Computed values

When a surface Zr atom (bonded to 6 O, and to O of the adsorbate; 1.3 Å below the adsorbate-free surface's top heavy atom; one of 2 alike) beside reacted acetic acid (split into C2H3O2 (on Zr) and H (on O)) on pristine (-111) facet of m-ZrO2 (coverage 0.75 per nm²) is calculated with HSE06 ΔSCF on r2SCAN+rVV10 geometries (remark: its lab check passed, but had no case like this; other products may be lower; less sure for a transition metal in a compound), the core-level Zr 3d5/2 binding-energy shift (relative to the substrate's own line) is 0.10 eV.